A defect pair of an oxygen vacancy defect and an oxygen vacancy defect in bixbyite yttria (charge +1, spin 1/2, about C2 symmetry, nucleus: O with 4 Y at 2.24 to 2.32 Å, 4.5 Å from the atom with the most spin, mean of 2 alike) was studied in DD-PBE0 on HSE06 geometries, where its isotropic ¹⁷O hyperfine coupling a equals -6.84 MHz, its axial ¹⁷O hyperfine coupling b (A∥ = a + 2b) equals -1.69 MHz, its quadrupole coupling eQVzz/h of ¹⁷O equals -0.60 MHz and its net spin on the atom (in its Voronoi cell) equals 0.026 electrons.